Computed values

Q: What does LAK on r2SCAN geometries give for an O atom (bonded to 2 Ga and 1 Zn at 1.84 to 2.02 Å) in non-crystalline Ga-Zn oxide of metal composition Ga:Zn = 5:1 (defect-free, melt-quenched sample 6) (remark: such values missed their lab check; a learned potential made the glass)?
A: The quadrupole coupling C_Q of ¹⁷O is 5.09 MHz.

Q: What does DFT-r2SCAN give for an O atom (bonded to 1 In and 2 Ga; 3.47 Å from the defect) at an O vacancy (charge +2; the missing O was bonded to 2 In and 2 Ga; nearest metals In at 1.8 Å, Ga at 2.1 Å, In at 2.2 Å, Ga at 2.6 Å and Ga at 3.4 Å) in non-crystalline In-Ga oxide of metal composition In:Ga = 2:1 (remark: such values missed their lab check; a learned potential made the glass; includes a lasting rearrangement of the glass)?
A: The quadrupole coupling C_Q of ¹⁷O is -3.77 MHz and the field-gradient asymmetry η is 0.74.

Q: What does DFT-r2SCAN give for an O atom (bonded to 3 In and 1 Zn; 2.61 Å from the defect) at an O vacancy holding one H (charge +1; as H on metal; the missing O was bonded to 3 In and 1 Zn; nearest metals In at 2.0 Å, In at 2.1 Å, Zn at 2.5 Å, In at 2.6 Å and Zn at 3.2 Å) in amorphous In-Ga-Zn oxide (In:Ga:Zn = 2:1:3) (remark: such values missed their lab check; a learned potential made the glass)?
A: The quadrupole coupling C_Q of ¹⁷O is -3.11 MHz and the field-gradient asymmetry η is 0.07.

Task: estimate the HSE06 on r2SCAN geometries result for an O atom (bonded to 1 In and 3 Zn; 2.76 Å from the defect) at an O vacancy holding two H (charge +2; as one H on metal and a hydroxyl; the missing O was bonded to 3 In; nearest metals In at 1.9 Å, In at 2.3 Å, In at 2.7 Å, Zn at 3.3 Å and Zn at 3.4 Å) in non-crystalline In-Zn oxide of metal composition In:Zn = 1:1 (remark: such values missed their lab check; a learned potential made the glass; includes a lasting rearrangement of the glass).
Answer: quadrupole coupling C_Q of ¹⁷O 1.26 MHz

Q: What does DFT-r2SCAN give for an O atom (bonded to 2 In and 2 Ga; 3.86 Å from the defect) at interstitial H (charge -1; as H on metal; nearest metals In at 1.8 Å, Ga at 2.2 Å, Ga at 2.5 Å, Ga at 2.7 Å and In at 2.8 Å) in In-Ga-Zn oxide (amorphous, 1:4:1 metal atomic ratio) (remark: such values missed their lab check; a learned potential made the glass; usually not the lowest form at this charge; includes a lasting rearrangement of the glass)?
A: The quadrupole coupling C_Q of ¹⁷O is 4.28 MHz and the field-gradient asymmetry η is 0.35.

Q: What does LAK on r2SCAN geometries give for an O atom (bonded to 1 In and 2 Ga; 2.72 Å from the defect) at an O vacancy holding two H (charge +2; as one H on metal and a hydroxyl; the missing O was bonded to 1 In and 2 Ga; nearest metals Ga at 1.8 Å, Ga at 1.9 Å, In at 2.5 Å, Ga at 3.2 Å and Ga at 3.6 Å) in non-crystalline In-Ga oxide of metal composition In:Ga = 1:5 (remark: such values missed their lab check; a learned potential made the glass)?
A: The quadrupole coupling C_Q of ¹⁷O is 4.12 MHz.

Q: What does LAK on r2SCAN geometries give for an O atom (bonded to 1 Ga and 2 Zn; 2.77 Å from the defect) at interstitial H (charge +1; as a hydroxyl; nearest metals Zn at 2.3 Å, Zn at 2.4 Å, Ga at 2.5 Å, Zn at 2.6 Å and Ga at 2.7 Å) in In-Ga-Zn oxide (amorphous, 1:3:6 metal atomic ratio) (remark: such values missed their lab check; a learned potential made the glass)?
A: The quadrupole coupling C_Q of ¹⁷O is 3.71 MHz.

Task: estimate the HSE06 on r2SCAN geometries result for an O atom (bonded to 3 In and 1 Ga; to 3 In without the defect; 2.28 Å from the defect) at interstitial H (charge -1; as a hydroxyl; nearest metals In at 2.5 Å, In at 2.5 Å, In at 2.6 Å, In at 2.8 Å and Ga at 3.0 Å) in non-crystalline In-Ga oxide of metal composition In:Ga = 1:1 (remark: such values missed their lab check; a learned potential made the glass; metals trap two of the electrons, and in HSE06 such forms are almost never as stable as charge +1; includes a lasting rearrangement of the glass).
Answer: quadrupole coupling C_Q of ¹⁷O -3.71 MHz

Q: What does HSE06 on r2SCAN geometries give for an O atom (bonded to 3 In and 1 Zn; to 4 In without the defect; 3.87 Å from the defect) at interstitial H (charge +1; as a hydroxyl; nearest metals Zn at 2.5 Å, In at 2.8 Å, In at 2.9 Å, In at 2.9 Å and In at 3.0 Å) in In-Ga-Zn oxide (amorphous, 10:1:1 metal atomic ratio) (remark: such values missed their lab check; a learned potential made the glass)?
A: The quadrupole coupling C_Q of ¹⁷O is -2.41 MHz.

Q: What does HSE06 on r2SCAN geometries give for an O atom (bonded to 4 In; to 3 In and 1 Zn without the defect; 2.08 Å from the defect) at an O vacancy holding one H (charge +1; as H on metal; the missing O was bonded to 3 In; nearest metals In at 2.1 Å, In at 2.2 Å, In at 2.5 Å, Zn at 3.1 Å and Zn at 3.1 Å) in amorphous In-Zn oxide (In:Zn = 2:1) (remark: such values missed their lab check; a learned potential made the glass)?
A: The quadrupole coupling C_Q of ¹⁷O is 3.51 MHz.

Task: estimate the HSE06 on r2SCAN geometries result for an O atom (of a hydroxyl; neighbours Ga at 1.89 Å (which has 4 O), Ga at 1.92 Å (5 O); H at 0.972 Å; 0.97 Å from the defect) at interstitial H (charge -1; as a hydroxyl; nearest metals Ga at 2.6 Å, Ga at 2.6 Å, Ga at 2.8 Å, Ga at 3.4 Å and Zn at 3.4 Å) in In-Ga-Zn oxide (amorphous, 2:3:1 metal atomic ratio) (remark: such values missed their lab check; a learned potential made the glass; it may ionize in a larger cell; metals trap two of the electrons, and in HSE06 such forms are almost never as stable as charge +1).
Answer: quadrupole coupling C_Q of ¹⁷O 8.33 MHz and field-gradient asymmetry η 0.51

Task: estimate the DFT-r2SCAN result for an O atom (bonded to 1 Ga and 3 Zn; 3.36 Å from the defect) at interstitial H (charge +1; as a hydroxyl; nearest metals Zn at 2.5 Å, Ga at 2.5 Å, Zn at 2.5 Å, Zn at 2.6 Å and Zn at 2.7 Å) in amorphous Ga-Zn oxide (Ga:Zn = 1:5) (remark: such values missed their lab check; a learned potential made the glass).
Answer: quadrupole coupling C_Q of ¹⁷O 1.42 MHz and field-gradient asymmetry η 0.09

Q: What does DFT-r2SCAN give for an O atom (bonded to 1 In and 2 Zn; 3.38 Å from the defect) at an O vacancy holding one H (charge -1; as H on metal; the missing O was bonded to 1 In and 3 Zn; nearest metals Zn at 1.7 Å, In at 1.8 Å, Zn at 2.2 Å, Zn at 2.5 Å and Zn at 3.5 Å) in amorphous In-Ga-Zn oxide (In:Ga:Zn = 1:1:2) (remark: such values missed their lab check; a learned potential made the glass; it may ionize in a larger cell; metals trap two of the electrons, and in HSE06 such forms are almost never as stable as charge +1)?
A: The quadrupole coupling C_Q of ¹⁷O is 4.65 MHz and the field-gradient asymmetry η is 0.54.

Task: estimate the LAK on r2SCAN geometries result for an O atom (bonded to 3 In; 3.05 Å from the defect) at an O vacancy holding one H (charge +1; as H on metal; the missing O was bonded to 4 In; nearest metals In at 2.1 Å, In at 2.3 Å, In at 2.3 Å, In at 2.5 Å and In at 3.1 Å) in In-Ga-Zn oxide (amorphous, 3:1:1 metal atomic ratio) (remark: such values missed their lab check; a learned potential made the glass).
Answer: quadrupole coupling C_Q of ¹⁷O 3.83 MHz

Q: What does HSE06 on r2SCAN geometries give for an O atom (bonded to 2 In and 1 Ga; 3.00 Å from the defect) at an O vacancy with one H 2.3 Å away (charge -1; as H on metal; the missing O was bonded to 4 In; the metals nearest to the vacant site are Ga at 1.6 Å, In at 2.2 Å, In at 2.3 Å, In at 2.6 Å and In at 3.7 Å) in non-crystalline In-Ga oxide of metal composition In:Ga = 3:1 (remark: such values missed their lab check; a learned potential made the glass; it may ionize in a larger cell; metals trap two of the electrons, and in HSE06 such forms are almost never as stable as charge +1)?
A: The quadrupole coupling C_Q of ¹⁷O is 4.11 MHz.

Q: What does LAK on r2SCAN geometries give for an O atom (bonded to 1 In and 2 Ga; 3.73 Å from the defect) at an O vacancy holding one H (charge -1; as H on metal; the missing O was bonded to 1 In, 1 Ga and 1 Zn; nearest metals In at 1.9 Å, Ga at 2.0 Å, Zn at 2.4 Å, In at 2.5 Å and Ga at 3.0 Å) in In-Ga-Zn oxide (amorphous, 3:2:1 metal atomic ratio) (remark: such values missed their lab check; a learned potential made the glass; it may ionize in a larger cell; metals trap two of the electrons, and in HSE06 such forms are almost never as stable as charge +1; includes a lasting rearrangement of the glass)?
A: The quadrupole coupling C_Q of ¹⁷O is 4.72 MHz.

Q: What does r2SCAN with semicore states give for an O atom (bonded to 2 Ga and 1 Zn at 1.85 to 1.94 Å) in non-crystalline Ga-Zn oxide of metal composition Ga:Zn = 2:1 (defect-free, melt-quenched sample 4) (remark: such values missed their lab check; a learned potential made the glass)?
A: The quadrupole coupling C_Q of ¹⁷O is 5.67 MHz.

Task: estimate the DFT-r2SCAN result for an O atom (bonded to 3 Zn; 2.51 Å from the defect) at an O vacancy with one H 2.2 Å away (charge -1; as H on metal; the missing O was bonded to 1 Ga and 3 Zn; the metals nearest to the vacant site are Ga at 1.5 Å, Zn at 1.7 Å, Zn at 1.8 Å, Zn at 2.0 Å and Ga at 3.3 Å) in non-crystalline Ga-Zn oxide of metal composition Ga:Zn = 1:1 (remark: such values missed their lab check; a learned potential made the glass; metals trap two of the electrons).
Answer: quadrupole coupling C_Q of ¹⁷O 4.12 MHz and field-gradient asymmetry η 0.57

Task: estimate the LAK on r2SCAN geometries result for an O atom (bonded to 1 In, 1 Ga and 1 Zn; 3.12 Å from the defect) at interstitial H (charge -1; as H on metal; nearest metals Ga at 1.6 Å, Ga at 2.7 Å, Zn at 2.7 Å, Zn at 3.0 Å and Zn at 3.3 Å) in amorphous In-Ga-Zn oxide (In:Ga:Zn = 1:2:1) (remark: such values missed their lab check; a learned potential made the glass; usually not the lowest form at this charge).
Answer: quadrupole coupling C_Q of ¹⁷O 4.52 MHz

Task: estimate the HSE06 on r2SCAN geometries result for an O atom (bonded to 3 Ga; 2.84 Å from the defect) at an O vacancy (charge +2; the missing O was bonded to 3 Ga; nearest metals Ga at 2.2 Å, Ga at 2.5 Å, Ga at 2.5 Å, Ga at 3.0 Å and Ga at 3.6 Å) in Ga2O3 (amorphous) (remark: such values missed their lab check; a learned potential made the glass).
Answer: quadrupole coupling C_Q of ¹⁷O 6.77 MHz

Q: What does LAK on r2SCAN geometries give for an O atom (bonded to 2 In and 2 Zn; 3.20 Å from the defect) at interstitial H (charge +1; as a hydroxyl; nearest metals Zn at 2.3 Å, Zn at 2.4 Å, In at 2.5 Å, Zn at 2.5 Å and Zn at 2.6 Å) in amorphous In-Zn oxide (In:Zn = 1:2) (remark: such values missed their lab check; a learned potential made the glass)?
A: The quadrupole coupling C_Q of ¹⁷O is -1.74 MHz.

Task: estimate the HSE06 on r2SCAN geometries result for an O atom (bonded to 3 In and 1 Zn; 2.65 Å from the defect) at an O vacancy holding two H (charge +2; as one H on metal and a hydroxyl; the missing O was bonded to 2 In and 1 Zn; nearest metals Zn at 1.9 Å, In at 2.3 Å, In at 2.5 Å, Zn at 2.7 Å and In at 3.4 Å) in non-crystalline In-Zn oxide of metal composition In:Zn = 5:1 (remark: such values missed their lab check; a learned potential made the glass).
Answer: quadrupole coupling C_Q of ¹⁷O 2.33 MHz

Q: What does HSE06 on r2SCAN geometries give for an O atom (bonded to 1 In, 1 Ga and 2 Zn; 3.11 Å from the defect) at an O vacancy (charge +2; the missing O was bonded to 2 In and 1 Ga; nearest metals Ga at 2.0 Å, In at 2.2 Å, In at 2.5 Å, Ga at 3.3 Å and Zn at 3.6 Å) in amorphous In-Ga-Zn oxide (In:Ga:Zn = 2:1:2) (remark: such values missed their lab check; a learned potential made the glass; includes a lasting rearrangement of the glass)?
A: The quadrupole coupling C_Q of ¹⁷O is 2.28 MHz.

Task: estimate the DFT-r2SCAN result for an O atom (bonded to 4 In; 3.07 Å from the defect) at an O vacancy (charge +2; the missing O was bonded to 4 In; nearest metals In at 2.1 Å, In at 2.1 Å, In at 2.6 Å, In at 3.0 Å and In at 3.5 Å) in In2O3 (amorphous) (remark: such values missed their lab check; a learned potential made the glass).
Answer: quadrupole coupling C_Q of ¹⁷O 1.91 MHz and field-gradient asymmetry η 0.38

Q: What does LAK on r2SCAN geometries give for an O atom (bonded to 1 In, 1 Ga and 2 Zn at 1.85 to 2.18 Å) in amorphous In-Ga-Zn oxide (In:Ga:Zn = 2:1:1) (defect-free, quenched sample 8) (remark: such values missed their lab check; a learned potential made the glass; the sign means little, as η is near 1)?
A: The quadrupole coupling C_Q of ¹⁷O is 3.75 MHz.

Task: estimate the HSE06 on r2SCAN geometries result for an O atom (bonded to 1 Ga and 3 Zn; 3.09 Å from the defect) at an O vacancy holding two H (charge 0; as two H on metals; the missing O was bonded to 1 Ga and 3 Zn; nearest metals Ga at 1.7 Å, Zn at 2.2 Å, Zn at 2.4 Å, Zn at 2.5 Å and Zn at 3.3 Å) in non-crystalline Ga-Zn oxide of metal composition Ga:Zn = 1:2 (remark: such values missed their lab check; a learned potential made the glass; includes a lasting rearrangement of the glass).
Answer: quadrupole coupling C_Q of ¹⁷O -2.32 MHz

Q: What does DFT-r2SCAN give for an O atom (bonded to 1 In and 2 Ga; 3.38 Å from the defect) at an O vacancy with one H 2.1 Å away (charge -1; as H on metal; the missing O was bonded to 1 Ga and 3 Zn; the metals nearest to the vacant site are Ga at 1.7 Å, Zn at 1.8 Å, Zn at 2.0 Å, Zn at 2.6 Å and Zn at 2.7 Å) in amorphous InGaZnO4 cooled from the melt at 270 K/ps (remark: such values missed their lab check; a learned potential made the glass; it may ionize in a larger cell; metals trap two of the electrons, and in HSE06 such forms are almost never as stable as charge +1; includes a lasting rearrangement of the glass)?
A: The quadrupole coupling C_Q of ¹⁷O is 5.20 MHz and the field-gradient asymmetry η is 0.21.

Task: estimate the LAK on r2SCAN geometries result for an O atom (bonded to 4 Zn at 1.92 to 2.00 Å) in amorphous In-Zn oxide (In:Zn = 1:5) (defect-free, quenched sample 5) (remark: such values missed their lab check; a learned potential made the glass).
Answer: quadrupole coupling C_Q of ¹⁷O -1.50 MHz

Q: What does r2SCAN with semicore states give for an O atom (bonded to 1 In and 3 Zn at 1.97 to 2.24 Å) in non-crystalline In-Zn oxide of metal composition In:Zn = 1:3 (defect-free, melt-quenched sample 6) (remark: such values missed their lab check; a learned potential made the glass)?
A: The quadrupole coupling C_Q of ¹⁷O is -2.32 MHz.